Within r2SCAN meta-GGA, Mg2In2Ga15 (R-3m, No. 166) is found to have a computed band gap of 0.0 eV.
Within HSE06 hybrid DFT, AgAu2PS4 (I222, No. 23) is found to have a computed band gap of 2.0 eV.
Ba3ZnFe2O9 (P-3m1, No. 164) was studied in HSE06 hybrid DFT, where its computed band gap equals 0.0 eV.
CsRbCoBr4 (P2_1/m, No. 11) was studied in HSE06 hybrid DFT, where its computed band gap equals 4.2 eV.
Fr2PuF6 (P-3m1) was studied in HSE06 hybrid DFT, where its computed band gap equals 4.0 eV.
NaAg2F4 (I4_1/amd, No. 141) was studied in HSE06 hybrid DFT, where its computed band gap equals 0.0 eV.
Within HSE06 hybrid DFT, YScNi2Sb2 (Pm, No. 6) is found to have a computed band gap of 0.4 eV.
Within HSE06 hybrid DFT, CaIn2F8 (C2/m, No. 12) is found to have a computed band gap of 6.4 eV.
Within r²SCAN+rVV10, K6InBi3 (P-1) is found to have a computed band gap of 0.6 eV.
La6SnSe5 (C2/m, No. 12) was studied in HSE06 hybrid DFT, where its computed band gap equals 0.0 eV.
Within HSE06 hybrid DFT, ordered Cs0.5Rb0.5VBr4 (R-3, No. 148) is found to have a computed band gap of 3.2 eV.
Sr2MgPtO6 (Fm-3m, No. 225) was studied in HSE06 hybrid DFT, where its computed band gap equals 0.7 eV.
Cs3Nd2ScTe6 (C2/m, No. 12) was studied in HSE06 hybrid DFT (remark: 4f levels left out), where its computed band gap equals 1.8 eV.
Sc2FeAg (P4/mmm) was studied in r2SCAN meta-GGA, where its computed band gap equals 0.0 eV.
Within HSE06 hybrid DFT, K2PdCl4F2 (I4/mmm, No. 139) is found to have a computed band gap of 2.3 eV.
Within HSE06 hybrid DFT, Ca8Mg5Fe2Si16O48 (C2, No. 5) is found to have a computed band gap of 4.0 eV.